DFT results

We ran r²SCAN+rVV10 on YZrSe3 in C2, No. 5 and found that its ħω_p is 3.10 eV, its RMS Fermi velocity is 4.49 ×10⁵ m/s, its bulk resistivity × electron mean free path is 24.0 ×10⁻¹⁶ Ω m², its lowest plasma frequency ωp is 2.12 eV, its largest principal plasma frequency is 3.54 eV and its product of resistivity and electron mean free path along the most favourable axis is 19.0 ×10⁻¹⁶ Ω m². We ran r²SCAN on NbVAl6 in P4/mmm, No. 123 and found that its ħω_p is 1.37 eV, its RMS Fermi velocity is 2.52 ×10⁵ m/s, its bulk resistivity × electron mean free path is 83.7 ×10⁻¹⁶ Ω m², its lowest plasma frequency ωp is 1.31 eV, its largest principal plasma frequency is 1.49 eV and its product of resistivity and electron mean free path along the most favourable axis is 64.5 ×10⁻¹⁶ Ω m². We ran r²SCAN on Sc4Ni2RuIn in R-3m, No. 166 and found that its ħω_p is 3.60 eV, its RMS Fermi velocity is 4.34 ×10⁵ m/s, its bulk resistivity × electron mean free path is 17.7 ×10⁻¹⁶ Ω m², its lowest plasma frequency ωp is 3.48 eV, its largest principal plasma frequency is 3.66 eV and its product of resistivity and electron mean free path along the most favourable axis is 17.1 ×10⁻¹⁶ Ω m². We ran r²SCAN on MnRuRhSn in F-43m, No. 216 and found that its ħω_p is 3.97 eV, its RMS Fermi velocity is 4.20 ×10⁵ m/s and its bulk resistivity × electron mean free path is 13.9 ×10⁻¹⁶ Ω m².